Calculated properties

## CsF6InMg (Imma, #74)
DFT-r2SCAN results
density: 4.23 g/cm³
energy above competing phases: -11 meV/atom
cohesive energy: 4.37 eV/atom

## hexagonal Si3V5
DFT-r2SCAN results
density: 5.36 g/cm³
energy above competing phases: 45 meV/atom
cohesive energy: 5.25 eV/atom
states at Fermi level: 0.56 per eV per atom
experiment: density = 5.27 g/cm³ (hexagonal, stabilized by carbon, boron or nitrogen)

## PPtSr (P63/mmc, #194)
DFT-r2SCAN results
density: 7.90 g/cm³
energy above competing phases: 16 meV/atom
cohesive energy: 4.86 eV/atom
states at Fermi level: 0.49 per eV per atom

## CaO6V2 (C2/m, #12)
DFT-r2SCAN results
density: 3.10 g/cm³
energy above competing phases: -12 meV/atom
cohesive energy: 5.98 eV/atom

## ThNF (R-3m)
vdW-DF3-opt2 results
density: 9.40 g/cm³
energy above competing phases: -111 meV/atom

## CsF5K4 (I4/m, #87)
DFT-r2SCAN results
density: 3.10 g/cm³
energy above competing phases: 26 meV/atom
cohesive energy: 3.74 eV/atom

## Dy2Ge5Ir3 (Ibam, #72)
DFT-r2SCAN results
density: 11.76 g/cm³
energy above competing phases: 4 meV/atom
states at Fermi level: 0.34 per eV per atom

## PrPdCu4 (F-43m)
DFT-r2SCAN results
density: 9.19 g/cm³
energy above competing phases: 37 meV/atom
states at Fermi level: 0.62 per eV per atom